First-principles data

1. YNb2C3 [C2/m]: r2SCAN mean surface energy of the equilibrium shape 1.21 J/m², flatness of the equilibrium shape 1.01, elongation of the equilibrium shape 1.02, sphericity of the equilibrium shape 0.81, formation energy of a 5 nm particle -0.432 eV per atom